[DFT (PBEsol)] H at the coincidence-site interface formed by joining Mo(110) to Ti(0001), one impurity atom per 1.05 nm², near-coincidence match of 15:14 surface cells, in-plane rotation 0.4°, misfit accommodated by straining the titanium 1.4% and -0.6% (remark: not checked against measurements; an idealized interface, with no sites tried inside the Ti; the partner has distorted): lowest segregation energy, referenced to an interstitial site in bulk Mo (negative values favour segregation) = -1.29 eV
[HSE06 on r²SCAN geometries] amorphous In-Ga-Zn oxide (In:Ga:Zn = 4:2:3), Ga atom (bonded to 4 O; 3.02 Å from the defect) at an O vacancy (charge 0; the missing O was bonded to 3 In; nearest metals In at 1.6 Å, In at 2.0 Å, In at 2.2 Å, Ga at 3.0 Å and Zn at 3.2 Å) (remark: such values missed their lab check; a learned potential made the glass): ⁷¹Ga quadrupole coupling constant (C_Q) = 9.8 MHz
[r²SCAN on rescaled PBEsol geometries] CoAl in Pm-3m, self-supporting film (orientation (110), thickness 0.4 nm), 2 monolayers (remark: functionals differ widely on its moments): N(E_F) = 0.646 states/(eV atom)
[transition-state theory on rev-vdW-DF2//r²SCAN+rVV10] amorphous Ta2O5 with 4.7 OH per nm², reaction Hf(OiPr)4 → Hf(OiPr)3* + OiPr* (Hf(OiPr)4 = tetraisopropoxohafnium), 1.27 nm² cell, gas at 10 Pa (remark: this method missed its lab check on sticking probabilities; crowded by its periodic images; one patch of a glass that a learned potential made; the adsorbed molecule has a nearly broken bond; the saddle may be that of another motion; the slab has a lower form; with estimated vibrations): log10 k_fwd (k_fwd in s⁻¹, adsorbed reactant) at 250 °C = 7.8
[r²SCAN+rVV10] a-SiO₂ with a surface OH coverage of 4.1 per nm², bis(cyclopentadienyl)ruthenium adsorbed on a full inhibitor layer of (dimethylamino)trimethylsilane (bound by SiMe3(NMe2) + H* → SiC3H9* + C2H7N; 2.8 per nm²), less one molecule per cell,, supercell area of 1.45 nm² (remark: not checked against measurements; one patch of a glass that a learned potential made; the slab has a lower form): molecular E_ads, negative for exothermic adsorption = -0.69 eV
[harmonic transition-state theory on rev-vdW-DF2] CHCCHCHCHC_ads → CCHCHCHC_ads + CH_ads step on the Ru/Si-terminated surface of CsCl-type RuSi(110) (remark: this method missed its lab check on barriers; the barrier may be too low, as DFT didn't follow the whole path): log10 of the forward rate constant in s⁻¹ at 200 °C = -2.4, log10 of the forward rate constant in s⁻¹ at 300 °C = 0.3, log10 of the forward rate constant in s⁻¹ at 400 °C = 2.2, log10 of the reverse rate constant in s⁻¹ at 300 °C, per site at unit coverages = 4.6
[optB88-vdW//rev-vdW-DF2] adsorbed CCHCHCO on Rh(111) (remark: the same calculation in rev-vdW-DF2 missed its lab check): formation energy E_f with respect to gaseous CH₄, H₂O and H₂ = 4.28 eV
[DFT (r2SCAN)] layered hexagonal (held flat) Ga0.75Sc0.25N with compensating vacancies on 4.17% of the cation sites and compensating vacancies on 4.17% of the N sites, stress-free, one quasi-random Ga34Sc12N46 cell: lattice parameter a = 3.409 angstrom, lattice parameter c = 4.578 angstrom
[B2GP-PLYP-D3(BJ)//ωB97X-D3(BJ)] gas-phase dissociative electron attachment e⁻ + disilazane → NSi2H6⁻ + H (remark: not checked against measurements): thermochemical threshold at 0 K = 1.68 eV
[HSE06 on r²SCAN+rVV10 geometries] a free-standing (101) film of 8 cation layers cut from polar orthorhombic (Pca21) HfO2, polar axis c, at -1.5% biaxial strain, with 1 × (OH⁻ added on the positive face and H⁺ added on the negative face) per 35 Å² cell (remark: not checked against measurements; sensitive to the arrangement of H; the k-mesh can miss a band edge): IP of the P+ surface = 6.92 eV, ionization potential (IP) of the negative polar face = 6.72 eV, E_ea (positively polarised face) = 1.61 eV, electron affinity χ of the negatively poled surface = 1.41 eV, calculated bandgap energy (counting any surface states) = 5.31 eV
[RPBE//r²SCAN+rVV10] Si(100)-(2×1) with mixed OH/H termination, one OH and one H on every dimer, all OH on a common side of the row, etch step (*Si)2(*SiH)Si(OH) + HF(g) + HF(g) → (*Si)2(*SiH)SiF + HF(g) + H2O(g) (HF replacing OH, with a second HF as the proton's relay), cell area 1.18 nm² (remark: not checked against measurements): total adsorption energy of both molecules before reaction, negative if bound = -0.66 eV, net reaction energy including product desorption, relative to the separated reactants = -0.39 eV, reaction energy from the separated reactants to the adsorbed products, before desorption = -0.63 eV, total desorption energy of both gaseous products = 0.25 eV
[rev-vdW-DF2] the reaction cyclo[CH2CH2CH2CH2CHCH]* → cyclo[CH2CH2CH2CHCHCH]* + H* on Cu(111) (remark: this method missed its lab check): activation barrier relative to the adsorbed reactant = 1.05 eV, E_TS relative to the gas-phase reactant = 0.44 eV